MgZnO<sub>2</sub> (space group P4/mmm, no. 123); rigid-ion Morse (force field); energy of mixing from MgO and ZnO in the Fm-3m structure: 3.407 meV/atom
MgZn<sub>3</sub>O<sub>4</sub> (space group Pm-3m, no. 221); rigid-ion Morse (force field); energy of mixing from MgO and ZnO in the Fm-3m structure: 2.578 meV/atom